formula & space group & case & lab value & method & remark & result \\
\hline
LiCl & P63mc & +1.6% uniaxial strain along [0001], other dimensions held & - & RPBE & - & energy difference ΔE with respect to the unstrained lattice 0.631 meV/atom; σ$_{uniaxial}$ (tensile > 0) 0.535 GPa \\
ordered HgS$_{0.25}$Se$_{0.75}$ & P3m1 & - & - & r2SCAN & - & lowest optical phonon frequency at Γ (imaginary shown as negative) 18.04 1/cm \\
Ru9Rh & P-6m2 & -1.2% biaxial strain in the (0001) plane & - & r2SCAN & - & unit cell dimension a 2.674 angstrom; unit cell dimension c 21.54 angstrom; volumetric mass density 12.61 g/cm3; mean nearest-neighbor separation 2.637 angstrom; minimum first-shell distance around Ru 2.619 angstrom; distance from ruthenium to the furthest atom in its first coordination sphere 2.686 angstrom \\
YAg$_4$In & F$\bar{4}$3m & constrained to the YCu$_4$In lattice & - & LDA & - & mean nearest-neighbor separation 2.634 angstrom; average distance from the Ag site to its 6 nearest neighbors 2.493 angstrom \\
wurtzite magnesium telluride & - & - & static permittivity 6.1 (β, wurtzite) & PBE+D3(BJ) & - & low-frequency dielectric constant 8 \\
Ti$_3$VSi$_2$Ge$_2$ & Pmmm & at 4 GPa & - & PET-OMAD-S (machine-learned potential) & - & atomic volume 14 Å³/atom \\
Ga$_3$AlN$_2$Sb$_2$ & Cm & - & - & PET-MAD-S 1.6 (machine-learned potential) & without LO-TO splitting & highest-frequency Γ mode without LO–TO splitting 648 1/cm \\
ordered CdS$_{0.5}$Se$_{0.5}$ & P3m1 & ε$_{biax}$ = +3% in the (11$\bar{2}$0) plane & - & PBE & without LO-TO splitting & highest-frequency Γ mode without LO–TO splitting 232 1/cm \\
Mg$_3$CdZn$_2$Se$_6$ & P3m1 & sheared by +2.25% between the [1$\bar{1}$00] and [0001] axes & - & PBE & - & hole effective mass m$_h$* harmonically averaged over directions 0.450 m0; energy difference ΔE with respect to the unstrained lattice 0.626 meV/atom; shear stress 0.337 GPa \\
ordered Sn$_{0.75}$Ge$_{0.25}$Se$_2$ & P2/m & - & - & PBE & doubtful: it includes the strain energy of another functional's geometry & E$_{form}$ -0.3 eV per atom \\
potassium nickel phosphate (KNiPO$_4$) & Pna2$_1$ & - & - & r2SCAN & - & magnetic moment per atom 0.0 Bohr magnetons per atom \\
SnRuSe$_4$ & Cmmm & - & - & HSE06 & - & calculated band gap 0.0 eV \\
MgGePBi & R3m & - & - & PET-OMat-S (machine-learned potential) & - & atomic volume 27 Å³/atom \\
PtTe & Fm$\bar{3}$m & - & - & PET-OMat-S (machine-learned potential) & - & E$_{form}$ -0.2 eV per atom \\
ordered Sc$_{0.5}$Al$_{0.5}$N & P$\bar{6}$m2 & - & - & GW (G₀W₀@PBE) & - & calculated minimum direct energy gap 2.689 eV \\
Sb$_2$Ge$_2$S$_5$ & - & sheet & - & PBE & - & ionisation energy 5.6 eV \\
Sb2SeTe2 & - & sheet, +1% biaxial strain in its plane & - & PBEsol & - & energy difference ΔE with respect to the unstrained lattice 1.182 meV/atom; mean in-plane 2D stress (positive = tensile) 0.795 N/m \\
germanium selenide (GeSe) & - & sheet, constrained to the GeS lattice & - & PBE & doubtful: it relaxed to a cell whose proportions differ from the given one's by over 8% & E$_{vac}$ − E$_{CBM}$ 3.7 eV \\
RbHgCrF$_6$ & Imma & - & - & PBE+U & - & unit cell dimension a 7.597 angstrom; b-axis length 7.603 angstrom; unit cell dimension c 10.56 angstrom \\
Cd5S4Te & I-4m2 & - & - & PBE & - & atomic volume 28 Å³/atom \\
palladium silicide (Pd$_2$Si) & P6$_3$/mmc & - & Pd2Si (P-62m): formation enthalpy -240 kJ/mol (298 K) & r2SCAN & - & E$_{form}$ -0.5 eV per atom \\
HfZrO4 & Pc & - & - & r2SCAN & - & average electron effective mass 1.95 m0 \\
WReO$_6$ & P4/mmm & - & - & PBEsol & - & atomic volume 13 Å³/atom \\
Ge$_6$TeSe$_5$ & Cm & uniaxially strained by +2.4% along [001] & - & MACE-MPA-0 (machine-learned potential) & - & atomic volume 25 Å³/atom \\